Computed values

With DFT-HSE06, we obtain for K3RbCd2Cl4Br4 (No. 38) (remark: doubtful: the cell and its end members may not have kept one structure) an energy of mixing from Rb2CdCl2Br2 and K2CdCl2Br2 in the I4/mmm structure of 0.776 meV/atom.

Calculations on KRb3Cd2Cl4Br4 (No. 38) with HSEsol (remark: doubtful: it includes the strain energy of another functional's geometry) yield an energy of mixing from Rb2CdCl2Br2 and K2CdCl2Br2 in the I4/mmm structure of 0.615 meV/atom.